First-principles data

With RPBE//rev-vdW-DF2, we obtain for *CH2C(CH2)NCH decomposition to *CH2C(CH2)N + *CH over the Ni/Si-terminated (010) facet of NiSi (lattice constants b < a < c) (remark: the saddle has no imaginary mode on a rigid slab) an activation barrier from the adsorbed reactant of 1.03 eV.

With r²SCAN+rVV10, we obtain for initially bare CoSi2(111), ending in a Si-Co-Si trilayer, after adsorbing 8.2 S per nm² (1.10 nm² cell) (remark: a rebuilt layer, which a real surface needn't reach) a mean Bader charge before the modification (lifted surface Si bonded to 3 S of the added atoms) of 0.41 e and a mean Bader charge after the modification (lifted surface Si bonded to 3 S of the added atoms) of 1.95 e.

Calculations on Mo2C (Pbcn) (ζ-Fe2N-type structure, axes a < c < b, in shear on (010) along [001], other stresses relaxed) with r2SCAN yield a strain energy (at 1.4% shear strain) of 1.1 meV/atom, a strain energy (at 3.5% shear strain) of 7.1 meV/atom, a strain energy (at 7% shear strain) of 27.7 meV/atom, a strain energy (at 10.5% shear strain) of 60.2 meV/atom, a strain energy (at 14% shear strain) of 101.3 meV/atom and a strain energy (at 17.5% shear strain) of 148.7 meV/atom.

With r2SCAN, we obtain for an O atom (neighbours Ga at 1.85 Å (which has 2 O), Ga at 1.90 Å (5 O), Ga at 1.95 Å (6 O); 2.85 Å from the defect) at an O vacancy holding one H (charge 0; as H on metal; the missing O was bonded to 3 Ga; nearest metals Ga at 1.9 Å, Ga at 2.2 Å, Ga at 2.3 Å, Ga at 3.0 Å and Ga at 3.5 Å) in amorphous Ga2O3 (remark: a learned potential made the glass; this form is never the stable one in HSE06) a net s spin on the atom (in its PAW sphere) of 0.010 electrons and a net p spin on the atom (in its PAW sphere) of 0.069 electrons.

Calculations on the reaction Mg-O + NH3 → Mg-NH2 + H-O of one molecule with one Mg-O bond in amorphous MgSiO3 (at one 1.97 Å bond picked for a low transition state, with the attacked Mg bonded to 4 O, and the leaving O to 1 Si and 2 Mg at angles of 91° and 141° to the bond) with PBE0-D3(BJ) on r²SCAN+rVV10 geometries (remark: not checked against measurements; a learned potential made the glass; other bonds change too; the search is unsure in glasses with a metal) yield an energy of the molecule beside the bond before it reacts (relative to the free gas and the empty glass) of -1.05 eV.

With r²SCAN+rVV10, we obtain for a lone manganese adatom on monolayer MoTe2 (remark: this method missed its lab check on barriers) a hopping diffusion barrier in the easiest direction of 0.247 eV.

Calculations on V in solid solution in molybdenum phosphide (P-6m2) (element-rich limits at μi = μi(pure element) or where a vacancy formation energy reaches zero, other compounds neglected) with r2SCAN (remark: this method missed its lab check) yield an equilibrium activation energy of diffusion by Mo vacancies, from its most stable site (Mo-rich) of 6.29 eV and an equilibrium activation energy of diffusion by Mo vacancies, from its most stable site (P-rich) of 4.88 eV.

With r²SCAN+rVV10, we obtain for the reaction O-H* + (O)2Zr(C5H5)(NMe2)* → (O)3Zr(C5H5)* + HNMe2 (later ligand exchange; following O-H* + ZrCp(NMe2)3 → O-Zr(C5H5)(NMe2)2* + HNMe2 and then O-H* + O-Zr(C5H5)(NMe2)2* → (O)2Zr(C5H5)(NMe2)* + HNMe2; the grafted Zr is bonded to three O of the surface) on hydroxylated monoclinic HfO2(001), with 7.6 bridging OH per nm² (1.06 nm² surface cell) a lowest unoccupied level of the slab (after the step, with any gaseous product gone, relative to vacuum) of -2.54 eV and a change in the cell's outward dipole (after the step, with any gaseous product gone, from the surface before the step) of -0.04 e Å.

With r²SCAN+rVV10, we obtain for a free-standing wurtzite (P6_3mc) AlN(0001) slab with 6 cation layers (2×2 surface unit cell (33 Å²) with 1 each of NH2⁻ and H⁺ adsorbed on the positive and negative sides, respectively) (remark: not checked against measurements; without spin, though a triplet is lower in r2SCAN+rVV10; it may have no barrier to the lower form; only metastable) a mean cation Bader charge in cation layer 1 (counted from the polarization's positive face) of 2.25 e, a mean cation Bader charge in cation layer 2 (counted from the polarization's positive face) of 2.42 e, a mean cation Bader charge in cation layer 3 (counted from the polarization's positive face) of 2.42 e, a mean cation Bader charge in cation layer 4 (counted from the polarization's positive face) of 2.42 e, a mean cation Bader charge in cation layer 5 (counted from the polarization's positive face) of 2.42 e and a mean cation Bader charge in cation layer 6 (counted from the polarization's positive face) of 2.42 e.

Calculations on a pair made of a tantalum-for-hafnium substitution and an aluminum-for-zirconium substitution (TaHf–AlZr) in HZO (Pc) (polar orthorhombic phase, Hf and Zr in alternate (001) planes, charge +1, spin 1/2, about C1 symmetry, nucleus: O with 1 Al at 1.96 Å, 1 Hf at 2.32 Å and 1 Zr at 2.48 Å, with the most spin) with HSE06 (remark: a lower, rearranged state exists) yield a net p spin on the atom (in its PAW sphere) of 0.665 electrons.

Calculations on acetylacetone (enol) adsorbed on bare Ge(111), with adatoms and rest atoms (2×2) (coverage 0.60 per nm², intact) with r²SCAN+rVV10 yield a shortest bond from adsorbate C to surface Ge of 2.12 Å, a shortest bond from adsorbate O to surface Ge of 1.92 Å, a largest change in C-O bond length on adsorption of 0.107 Å, a largest change in C-C bond length on adsorption of 0.104 Å and a largest change in O-H bond length on adsorption of -0.060 Å.

Calculations on the reaction SiHC(CH3)(NCH3)2* → Me-amd* + SiH* on Ni(111) (Me-amd: N,N'-dimethylacetamidinate) with rev-vdW-DF2 (remark: this method missed its lab check) yield an activation barrier from the adsorbed reactant of 0.01 eV.

Calculations on Al solute atom at a CSL interface of Mo(110) and Ti(0001) (lowest-energy site, 1 solute per 1.05 nm², 15:14 coincidence of surface cells, 0.4° rotation, Ti strained 1.4% and -0.6%) with r2SCAN (remark: an idealized interface, with no sites tried inside the Ti; the partner has distorted; a lower, rearranged form isn't counted) yield a shortest Al-Ti distance from the solute of 2.68 Å, a shortest Al-Mo distance from the solute of 2.69 Å, a Hirshfeld magnetic moment of the Al solute of 0.01 μB and a Voronoi volume of the Al solute of 16.3 Å³.

With r2SCAN, we obtain for Sb-site O in the core of the 30° Sb-core Shockley partial in aluminum antimonide (F-43m) (Burgers vector 1/6⟨112⟩, line along ⟨110⟩, glide plane (111), core structure: glide set, with its core atoms paired along the line, one defect per 17.5 Å of line) a distance from O to its nearest atom (in the bulk, charge -1) of 1.87 Å and a Löwdin charge of O (in the bulk, charge -1) of -0.82 e.

With r²SCAN+rVV10, we obtain for the ligand transfer Cl* + SiI(CH3)3 → I* + SiCl(CH3)3, which hands I to a top Ni atom (originally bonded to 5 Cl) on NiCl2(10-14) (surface unit cell of 1.44 nm²) (remark: not checked against measurements) an adsorption energy before reaction (negative if bound) of -0.77 eV, a reaction energy (from the separated reactants to the separated products) of -0.30 eV and a reaction energy (from the separated reactants to the adsorbed products, before desorption) of -0.17 eV.

Calculations on the reaction Ti(N(CH3)2)3(Cp)* → Ti(CH3NCH2)(N(CH3)2)2(Cp)* + H* on Si-terminated C54-TiSi2(111) precovered with 17.6 Ti per nm² (1.82 nm² surface supercell) with harmonic transition-state theory on optB88-vdW//rev-vdW-DF2 (remark: the same calculation in rev-vdW-DF2 missed its lab check on clean surfaces' barriers; the program warned about an electronic state; may be too fast, as any rise to the separated fragments isn't counted) yield a log10 of the reaction probability per collision from the gas (300 °C) of 0.0.

Calculations on a zinc-for-molybdenum substitution (ZnMo) in molybdenum mononitride (Pnma) (element-rich limits at μi = μi(pure element) or where a vacancy formation energy reaches zero, other compounds neglected) with PBEsol on r²SCAN geometries (remark: not checked against measurements; the perfect host can distort, which makes this less sure) yield a solution energy (Mo-rich, Zn from bulk Zn) of 1.54 eV and a solution energy (N-rich, Zn from bulk Zn) of 0.47 eV.

With transition-state theory on RPBE, we obtain for a single Zr adatom at a close-packed step of fcc Co(100) (remark: the same calculation in r2SCAN+rVV10 missed its lab check on barriers) a rate per path of hopping on the terrace (25 °C) of 2e+06 s⁻¹, a rate per path of hopping on the terrace (100 °C) of 3e+07 s⁻¹, a rate per path of hopping on the terrace (250 °C) of 6.8e+08 s⁻¹ and a rate per path of hopping on the terrace (400 °C) of 3.8e+09 s⁻¹.

Calculations on a bismuth-for-hafnium substitution (BiHf) in zircon-type hafnium silicate (charge 0, spin 1/2, about D2d symmetry, nucleus: Bi with 8 O at 2.21 to 2.35 Å, part of the defect and with the most spin) with r²SCAN on HSE06 geometries yield a net spin on the atom (in its Voronoi cell) of 0.250 electrons.

Calculations on the aqueous cleavage of the Y-O bond of Y(OH)2(H2O)-OY(OH)2(H2O) (a cluster model of Y2O3) by HF with H3O⁺ (3 further explicit waters, etchant at 1 mol/L, its parts already together, a path on which the metal first binds the new group) with LC-ωPBE-D3(BJ)/SMD//B3LYP-D4 (remark: this method missed its lab check; includes the metal's uptake of water; the metal may hold too few waters; forms with a further bridge, which can be much lower, were left out) yield a Gibbs energy of the intermediate relative to the separated reactants (with the bond whole and a new group other than water on the metal, 25 °C) of -211.8 kJ/mol, a Gibbs energy of the second transition state relative to the separated reactants (Y-O breaks, 25 °C) of -169.9 kJ/mol and a Gibbs energy of the product complex relative to the separated reactants (25 °C) of -189.6 kJ/mol.

Calculations on copper at the Σ5 (210)[001] symmetric tilt grain boundary in bcc tungsten (Γ = 1/0.90 atoms/nm²) with PBEsol (remark: the same calculation in r2SCAN missed its lab check) yield a segregation energy from a substitutional site in bulk W (negative if bound) (most stable site) of -1.57 eV.

With HSE06-D3(BJ)//r²SCAN+rVV10, we obtain for the etch step HF(g) → F (on 1 Zr) + H (on 1 O), with the surface's Zr-F and Zr-F formed, and O-Zr and Zr-F parted (HF splitting its H-F bond, starting over Zr and O) on fluorinated m-ZrO2(-111) with F density 18.0 nm⁻² (1.33 nm² supercell) (remark: the saddle covers only a later part of the step; the surface is metastable, as it has a lower form) a theoretical gap of the thin slab with its surface states (at the transition state) of 5.69 eV.

Calculations on OH⁻-induced rupture of the Ge–Ge bond in the model germanium cluster Ge(GeH3)3-GeH3 in water with N(CH3)4⁺ present (3 additional explicit water molecules, 1 M preassociated etchant, direct pathway without adduct formation) with r²SCAN-D4/SMD//B3LYP-D4 (remark: this method missed its lab check) yield a Gibbs energy of the reactant complex relative to the separated reactants (25 °C) of 25.3 kJ/mol, a Gibbs energy of the intermediate relative to the separated reactants (with the bond broken and a new group on the center, 25 °C) of 90.5 kJ/mol, a Gibbs energy of the second transition state relative to the separated reactants (H transfer, 25 °C) of 98.5 kJ/mol and a Gibbs energy of the product complex relative to the separated reactants (25 °C) of 42.3 kJ/mol.

With PBEsol, we obtain for P replacing Sc at the coincidence-site interface joining the (111) face of Al3Sc to the N-terminated (000-1) face of wurtzite AlN (A = 1.16 nm² per solute, coincidence lattice of 4:13 surface meshes, azimuthal rotation 13.9°, AlN strained by 3.2% and 3.2%) (remark: the same calculation in r2SCAN missed its lab check; an idealized interface, with no sites tried inside the AlN; the conductor would break within itself first; the fracture surfaces are metastable) a Rice-Wang change in the work of separation per solute atom (negative if embrittling) (solute on the Al3Sc fracture surface) of -0.96 eV.

With r2SCAN, we obtain for an O atom (bonded to 2 In and 1 Zn; 2.83 Å from the defect) at an O vacancy (charge 0; the missing O was bonded to 3 In and 1 Zn; nearest metals In at 1.2 Å, In at 2.2 Å, In at 2.4 Å, Zn at 2.6 Å and In at 3.6 Å) in a-InZnO (In:Zn = 2:1) (remark: such values missed their lab check; a learned potential made the glass; it may ionize in a larger cell) a quadrupole coupling C_Q of ¹⁷O of 4.05 MHz and a field-gradient asymmetry η of 0.25.

Calculations on a C atom (in C2H3O2; bonded to 3 H and C) of the adsorbed product of the step OH* + AcOH → OAc* + H2O on (0001) face of wurtzite-structure ZnO after hydroxylation, carrying 5.6 OH bridges per nm² (surface concentration Γ = 0.92 nm⁻²) with r²SCAN ΔSCF on r²SCAN+rVV10 geometries (remark: the slab has an unscreened polarization field; the slab's own field lowers the top's lines by roughly 0.2 eV against the substrate's; the product may have lower forms) yield a core-level C 1s binding energy (from the vacuum level of the adsorbate-free surface, calibrated to one measured line) of 288.79 eV.

Calculations on a pair made of an interstitial hydrogen atom and an oxygen-site vacancy (H_i–V_O) in hexagonal lanthanum oxide (P-3m1) (charge -3, spin 1, on the O site with 4 La at a mean 2.39 Å, about C3v symmetry, nucleus: La with 7 O at 2.37 to 2.79 Å, 3.87 Å from the atom with the most spin, mean of 3 alike) with r²SCAN on HSE06 geometries (remark: hardly checked against measurements for such a metal; not fully relaxed; the orbital term is left out, and may be large; the isotropic part lacks core polarization) yield an isotropic ¹³⁹La hyperfine coupling a of 0.15 MHz and an axial ¹³⁹La hyperfine coupling b (A∥ = a + 2b) of 1.53 MHz.

Calculations on a pair made of an oxygen-site vacancy and a magnesium-for-titanium substitution (VO–MgTi) in rutile titanium dioxide (charge -1, spin 1/2, about C1 symmetry, nucleus: Ti with 6 O at 1.92 to 2.00 Å, 3.58 Å from the atom with the most spin, mean of 2 alike) with DD-PBE0 on HSE06 geometries (remark: hardly checked against measurements for such a metal; the orbital term is left out, and may be large) yield an axial ⁴⁷Ti hyperfine coupling b (A∥ = a + 2b) of -0.42 MHz.

Calculations on an O atom (bonded to 4 Ga; 3.18 Å from the defect) at an O vacancy (charge 0; the missing O was bonded to 3 Ga and 1 Zn; nearest metals Ga at 1.6 Å, Ga at 1.8 Å, Ga at 2.1 Å, Zn at 2.7 Å and Ga at 3.5 Å) in a-GaZnO (Ga:Zn = 5:1) with r2SCAN (remark: such values missed their lab check; a learned potential made the glass) yield a quadrupole coupling C_Q of ¹⁷O of 1.09 MHz and a field-gradient asymmetry η of 0.67.

With r²SCAN+rVV10, we obtain for the band of the N-H stretch of hydrogen-bonded NH2 bonded to Hf and Si (one mode per cell) at the reacting site before the step N-H* + N-HfCl3* → (N)2HfCl2* + HCl (earlier: HfCl4 binds at N-H and loses Cl as HCl) on β-Si3N4(0001) with 6.0 NH2 and 6.0 NH per nm² (1.5 nm² cell) a mean length of the stretching bonds of 1.026 Å, a Cartesian force constant between the bond's two atoms (along the bond) of 36.2 eV/Å² and a hydrogen-bond length from H to Cl of 2.21 Å.

Calculations on an ordered monolayer of the sulfonic acid C4H10O3S (R-SO3H → RSO3* + H*, R = butyl, H* on a surface anion) on bare tetragonal SrTiO3(001), SrO-ended (3.3 molecules/nm², 1 per cell) with rev-vdW-DF2 (remark: this kind of calculation missed its lab check) yield a monolayer thickness (from the uncoated surface's top atom to the molecules', not counting H) of 5.3 Å.

With r²SCAN+rVV10, we obtain for the etch step (*O)2Si(OH)2 + H2O(g) + H2O(g) → (*O)Si(OH)3 + *OH + H2O(g) (H2O breaking the Si-O back bond, with a second H2O as the proton's relay) on amorphous SiO2 with 4.1 OH per nm² (at a site where one Si atom starts bonded to O at 1.60, O at 1.63, O at 1.64, O at 1.64 Å, 1.45 nm² cell) (remark: not checked against measurements; a better way to the gas may need less; one patch of a glass that a learned potential made; one site of one small amorphous model; the surface is metastable, as it has a lower form) a desorption energy of the gaseous product of 0.76 eV.